Computed values

Within r2SCAN, La7Sc [P-6m2] (remark: doubtful: the cell and its end members may not have kept one structure) is found to have a mixing energy relative to Sc and La in the P63/mmc structure of 19.04 meV atom⁻¹.